- YAG (yttrium aluminium garnet), interstitial Ag atom, under the most favourable growth conditions for the dopant, Δμ_Ag = 0 eV relative to the elemental phase: r2SCAN with HSE06 band edges (remark: a lower state may be missing; the guest may have taken a host atom's site; not checked against measurements) formation energy with Fermi level at valence band top (charge -1) 13.61 eV
- Ta3N5 (space group Cmcm), Se on N's site, on the 8f site with 3 Ta neighbours at a mean 2.01 Å, with the pure elements as reservoirs: DFT-HSE06 (remark: an unsure finite-size correction; not checked against measurements) formation energy with Fermi level at valence band top (charge +5) -3.05 eV
- MgAl2O4 spinel (space group Fd-3m), Ca on Mg's site, in the growth that favours it most, with chemical potentials relative to the elements of -0.94 eV for Ca and -0.46 eV for Mg: r2SCAN with HSE06 band edges + a polaron self-interaction correction (remark: not checked against measurements) formation energy with Fermi level at valence band top (charge +1) 0.20 eV
- rhombohedral YOF (space group R-3m), Sc on Y's site, in the growth that favours it most, with chemical potentials relative to the elements of -0.01 eV for Sc and -0.27 eV for Y: r2SCAN with HSE06 band edges (remark: not checked against measurements) formation energy with Fermi level at valence band top (charge 0) 0.54 eV, formation energy with Fermi level at valence band top (charge -1) 6.64 eV, formation energy with Fermi level at valence band top (charge -2) 12.84 eV, formation energy with Fermi level in mid gap 0.54 eV
- cubic dysprosium sesquioxide, Sr incorporated on the Dy sublattice, at the 8a Wyckoff position, CN = 6 (O), d_avg = 2.28 Å, growth conditions most favourable for incorporation, Δμ(Sr) = -4.89 eV, Δμ(Dy) = -7.83 eV, zero = pure element: r2SCAN with HSE06 band edges (remark: the guest's 4f shell is frozen; not checked against measurements) formation energy with Fermi level at valence band top (charge +1) 1.27 eV, formation energy with Fermi level at valence band top (charge -1) 2.65 eV, formation energy with Fermi level in mid gap -0.08 eV
- monoclinic Al₇BN₈ (space group Cm), Fe incorporated on the B sublattice, atomically ordered alloy, growth limit most favourable to defect formation, iron and boron chemical potentials of 0 and -1.72 eV, respectively, measured from the elements: r2SCAN with HSE06 band edges (remark: the host itself is unstable; the chemical potentials are unsure; the defect may not keep this charge in a larger cell; an unsure finite-size correction; not checked against measurements) formation energy with Fermi level at valence band top (charge +3) -1.65 eV
- wurtzite InN (space group P63mc), Se on N's site, with chemical potentials relative to the elements of -1.36 eV for Se and -0.2 eV for N: r2SCAN with HSE06 band edges + a hydrogenic model with r2SCAN's band mass (remark: an unsure finite-size correction; not converged with the cell's size; not checked against measurements) formation energy with Fermi level at valence band top (charge 0) 0.29 eV
- cubic ordered ZnSe₀.₂₅S₀.₇₅ (space group P4̄3m), Re incorporated on the Zn sublattice, ordered alloy, Δμ_Re = 0 eV and Δμ_Zn = 0 eV relative to the elemental phases: r2SCAN with HSE06 band edges (remark: the defect may not keep this charge in a larger cell; not checked against measurements) formation energy with Fermi level at valence band top (charge -2) 10.82 eV, formation energy with Fermi level at valence band top (charge -3) 14.52 eV
- Al4Sb3As (space group P-43m), N on Sb's site, an ordered alloy, in the growth that favours it most, with chemical potentials relative to the elements of -2.87 eV for N and 0 eV for Sb: r2SCAN+rVV10 with HSE06 band edges (remark: not checked against measurements) formation energy with Fermi level at valence band top (charge 0) 2.90 eV, formation energy with Fermi level at valence band top (charge -2) 6.18 eV, formation energy with Fermi level in mid gap 2.90 eV
- zinc-blende BP (space group F-43m), Pb on B's site, in the growth that favours it most, with chemical potentials relative to the elements of -0.04 eV for Pb and -0.91 eV for B: r2SCAN with HSE06 band edges (remark: not converged with the cell's size; not checked against measurements) formation energy with Fermi level at valence band top (charge +1) 4.64 eV, formation energy with Fermi level at valence band top (charge 0) 6.49 eV, formation energy with Fermi level in mid gap 5.62 eV
- rutile germanium(IV) oxide, interstitial Mn atom, under the most favourable growth conditions for the dopant, Δμ_Mn = -1.44 eV relative to the elemental phase: r2SCAN with HSE06 band edges (remark: a lower state may be missing; an unsure finite-size correction; not checked against measurements) formation energy with Fermi level at valence band top (charge +4) -4.24 eV, formation energy with Fermi level at valence band top (charge +3) -3.34 eV, formation energy with Fermi level in mid gap 2.29 eV
- sphalerite zinc telluride, Br incorporated on the Te sublattice, optimal growth conditions for doping, Br at -1.52 eV and Te at -1.07 eV on a chemical-potential scale where the pure elements are 0: r2SCAN+rVV10 with HSE06 band edges (remark: not checked against measurements) formation energy with Fermi level at valence band top (charge +1) -0.34 eV, formation energy with Fermi level at valence band top (charge 0) 1.95 eV, formation energy with Fermi level at valence band top (charge -1) 3.37 eV, formation energy with Fermi level in mid gap 0.82 eV
- zinc-blende gallium monophosphide, Ir incorporated on the Ga sublattice, optimal growth conditions for doping, Ir at -0.95 eV and Ga at -0.28 eV on a chemical-potential scale where the pure elements are 0: r2SCAN with HSE06 band edges (remark: not checked against measurements) formation energy with Fermi level at valence band top (charge +2) 1.60 eV, formation energy with Fermi level at valence band top (charge +1) 1.76 eV, formation energy with Fermi level at valence band top (charge 0) 2.40 eV, formation energy with Fermi level at valence band top (charge -1) 3.75 eV, formation energy with Fermi level at valence band top (charge -2) 5.53 eV, formation energy with Fermi level at valence band top (charge -3) 8.00 eV
- monoclinic BiSbTe₃ (space group P2/m), Ir incorporated on the Sb sublattice, atomically ordered alloy, growth limit most favourable to defect formation, iridium and antimony chemical potentials of -1.13 and -0.33 eV, respectively, measured from the elements: r2SCAN+rVV10 with HSE06 band edges (remark: an unsure finite-size correction; not checked against measurements) formation energy with Fermi level at valence band top (charge 0) 1.23 eV, formation energy with Fermi level in mid gap 1.23 eV
- cubic ordered Mg₀.₂₅Zn₀.₇₅Se (space group P4̄3m), Re incorporated on the Zn sublattice, ordered alloy, Δμ_Re = 0 eV and Δμ_Zn = 0 eV relative to the elemental phases: r2SCAN with HSE06 band edges (remark: the defect may not keep this charge in a larger cell; an unsure finite-size correction; not checked against measurements) formation energy with Fermi level at valence band top (charge +4) 2.96 eV
- cubic ordered AlSb₀.₁₂₅As₀.₈₇₅ (space group F4̄3m), N incorporated on the Sb sublattice, atomically ordered alloy, growth limit most favourable to defect formation, nitrogen and antimony chemical potentials of -2.71 and 0 eV, respectively, measured from the elements: r2SCAN with HSE06 band edges (remark: not checked against measurements) formation energy with Fermi level at valence band top (charge 0) 1.66 eV, formation energy with Fermi level in mid gap 1.66 eV